First-principles data

Within LDA, rutile chromium(IV) oxide(1 0 0) surface (P4₂/mnm, No. 136) (6.6 Å thick) is found to have a work function Φ of 6.30 eV.

FeCoNi₂B₂(1 1 0) surface (Fmm2, No. 42) (5.4 Å thick) was studied in PBE, where its work function Φ equals 4.57 eV.

Measurements on PtSi (Pnma) find a work function of 5.4 eV (approximate mid-value of reported values). orthorhombic platinum monosilicide(0 0 1) surface (11.8 Å thick) was studied in PW91, where its work function Φ equals 4.76 eV.

Measurements on Sn (white tin, I41/amd) find a work function of 4.4 eV. A (1 1 0)-oriented surface of white tin (elemental tin) (4.2 Å thick) was studied in LDA, where its work function Φ equals 4.71 eV.

The (110) surface of NiCuAl2 (P4/mmm) (8.2 Å film) was studied in LDA, where its work function Φ equals 4.85 eV.

When Hf (P63/mmc) is measured, the work function is 3.6 eV (thermionic). omega-hafnium metal(0001) surface (10.1 Å thick) was studied in LDA, where its work function Φ equals 3.47 eV.

A neutral Ge-on-Sb antisite (next to 6 Te) in a sheet of GeSb2Se2Te2 (28-atom cell) was studied in PBE (remark: doubtful), where its work function Φ equals 5.67 eV.

The (11-20) surface of B2NP (R3m) (10.1 Å film) was studied in LDA, where its work function Φ equals 5.01 eV.

Within PBE+rVV10L, the (100) surface of ZrFePdSi2 (I-4m2) (7.7 Å film) (remark: doubtful) is found to have a work function Φ of 4.41 eV.

A slab cut parallel to the (110) plane of IrAl (t ≈ 11 Å, outermost Al atoms replaced with Pt) was studied in MS2, where its work function Φ equals 5.69 eV.

rock-salt scandium monobismuthide(0 0 1) surface (11.9 Å thick) was studied in PBEsol, where its work function Φ equals 4.25 eV.

HfCuGe(0 0 1) surface (I4/mmm, No. 139) (20.0 Å thick) was studied in PBE, where its work function Φ equals 3.38 eV.